Simulation summary

| Crystal | Symmetry | Case | Functional | Result |
|---|---|---|---|---|
| Pt2S2SeTe | P1 | P1 atomic arrangement with 50% mixed pairs | rev-vdW-DF2 | theoretical band gap 0.00 eV |
| Au12Zn3Cu | Im-3m | +1.2% biaxial strain in the (001) plane | DFT (r2SCAN) | crystal density 16.37 g/cm³; average distance from each atom to its closest neighbor 2.845 angstrom; shortest Cu–neighbor distance in the first coordination shell 2.850 angstrom; longest Cu–neighbour distance in the first coordination sphere 2.874 angstrom; εzz (z normal to the (001) plane) -1.959 % |
| In3NiSc4 | P4/mmm | spins antiparallel between neighbouring (100) planes | SOGGA11 | density of states N(E) averaged over approximately EF ± 0.4 eV 0.820 states/eV per atom; highest spin moment of any atom 0.000 μB; total energy minus that of the run with ferromagnetic starting moments 24.61 meV per Ni atom |
| HfWO5 | C2/m | +0.5% uniaxial strain along [001] | PET-OMAD-S (machine-learned potential) | energy relative to the unstrained structure 0.123 meV/atom; tension-positive uniaxial stress 0.575 GPa |